compound & system & method & effective coordination number of Ti & mean bond length of Ti [Å] & effective coordination number of N & mean bond length of N [Å] \\
\hline
Zn/Ti co-doped rocksalt Al$_{0.67}$Sc$_{0.33}$N with 8.33% Zn and 8.33% Ti on the cation sites & zero external stress, random alloy modelled by one Al$_{24}$Sc$_{16}$Ti$_4$Zn$_4$N$_{48}$ SQS & r2SCAN+rVV10 & 5.7 & 2.076 & 5.7 & 2.108 \\